First-principles data

* cubic LaNiBi [#216], at 600 K: r²SCAN percentage ratio of third-order to harmonic forces under classical thermal sampling 23, percentage contribution of four-phonon processes to the scattering of heat-carrying phonons 31, percentage contribution of tunneling to thermal conductivity 9